First-principles data

crystal & space group & case & functional & remark & work function φ [eV] & measured \\
\hline
MnP-type PdGe(001) & - & 6.3 Å thick film & PBE & - & 4.33 & - \\
HfTi$_5$N$_6$(100) & C2/m & 13.6 Å thick film & PBEsol & - & 3.23 & - \\
FeAs$_2$(100) & Pnnm & 13.1 Å thick film & r²SCAN & - & 4.87 & - \\
TiTaSi$_2$(010) & Immm & 9.1 Å thick film & PBE & - & 3.88 & - \\
GaSb(100) & I$\bar{4}$m2 & 13.9 Å thick film & r²SCAN & - & 4.29 & GaSb (F-43m): work function 4 eV (single crystal, (100) face, p-type) \\
CoNiAl$_2$(100) & I4/mmm & 6.1 Å thick film & PBE & - & 4.82 & - \\
bcc Cr(110) & - & 10.1 Å thick film & PBE & doubtful & 4.80 & Cr (α, bcc, Im-3m): work function 4.5 eV \\
HfTiGe$_2$Si$_2$(110) & F222 & 8.6 Å thick film & PBE & - & 3.98 & - \\